Simulation summary

* amorphous InGaZnO4 cooled from the melt at 270 K/ps, Zn atom (bonded to 5 O at 1.94 to 2.37 Å), defect-free, quenched sample 4: r²SCAN with semicore states (remark: such values missed their lab check; a learned potential made the glass) QCC C_Q for Zn-67 35.1 MHz